DFT results

Within PBEsol, Tl2AlF6 (C2/m) is found to have a mean bond length between the Tl site and its 5 nearest neighbours of 2.503 Å.